Simulation summary

AM05 run on δ-Ni2Al3 finished: N(E) within ~0.2 eV of E_F = 0.258 states/eV per atom
HISS run on VFe5Al2 (R-3m) (remark: doubtful: the run may have ended in a false, metastable or unconverged electronic or spin state) finished: N(E) within ~0.2 eV of E_F = 0.440 states/eV per atom, electron spin polarization in an energy window around E_F = -14.40 %, max. atomic spin moment m_s = 3.242 μ_B
r²SCAN run on TiTa7 (P4/mmm), uniaxially strained by +2% along [001] finished: N(E) within ~0.2 eV of E_F = 1.475 states/eV per atom, strain energy per atom = 2.758 meV atom⁻¹, uniaxial stress σ (positive in tension) = 2.173 GPa
GGA-PBEsol run on GeGa2S4 (I-4m2) finished: N(E) within ~0.2 eV of E_F = 0.228 states/eV per atom
GGA-PBEsol run on Sc2ZrTiCo4 (P4/mmm), (100)-plane biaxial strain: +3.6% finished: N(E) within ~0.2 eV of E_F = 0.689 states/eV per atom, electron spin polarization in an energy window around E_F = 18.81 %, max. atomic spin moment m_s = 0.718 μ_B, strain energy per atom = 24.89 meV atom⁻¹, mean in-plane stress (negative in compression) = 7.218 GPa
OFR2 run on MgSn2Sb2 (R-3m), using the MgSn2As2 cell parameters finished: N(E) within ~0.2 eV of E_F = 0.267 states/eV per atom
r²SCAN run on Nb5Ag (Cmmm), uniaxially strained by -0.8% along [001] finished: N(E) within ~0.2 eV of E_F = 0.915 states/eV per atom, strain energy per atom = 0.618 meV atom⁻¹, uniaxial stress σ (positive in tension) = -1.374 GPa
vdW-DF2 run on BeFe2Si (P4/mmm) finished: N(E) within ~0.2 eV of E_F = 0.959 states/eV per atom, average electron speed at the Fermi level = 3.022 10⁵ m/s, electron spin polarization in an energy window around E_F = -55.29 %, max. atomic spin moment m_s = 0.589 μ_B, Poisson's ratio ν_H in the Hill approximation = 0.277, polycrystalline longitudinal sound velocity = 7.340 km s⁻¹
HSE run on Ru4PdGa5 (P4/mmm) finished: N(E) within ~0.2 eV of E_F = 0.398 states/eV per atom, shear modulus (VRH average) = 101.0 GPa, isotropic Young's modulus in the Voigt–Reuss–Hill (VRH) scheme = 261.0 GPa, elastic modulus C11 = 348.9 GPa, elastic modulus C12 = 147.4 GPa, elastic modulus C13 = 137.2 GPa
GGA-PBEsol run on aluminum antimonide (R-3m) finished: N(E) within ~0.2 eV of E_F = 0.527 states/eV per atom, average electron speed at the Fermi level = 13.37 10⁵ m/s
r²SCAN run on TiRuPt2Si5 (P3m1), +1.5% uniaxial strain along [0001], other dimensions held finished: N(E) within ~0.2 eV of E_F = 0.335 states/eV per atom, strain energy per atom = 2.868 meV atom⁻¹, uniaxial stress σ (positive in tension) = 3.975 GPa
r²SCAN run on Hf4Zr2FeAs2 (Amm2), -3% uniaxial strain along [010] finished: N(E) within ~0.2 eV of E_F = 0.862 states/eV per atom, strain energy per atom = 9.291 meV atom⁻¹, uniaxial stress σ (positive in tension) = -4.853 GPa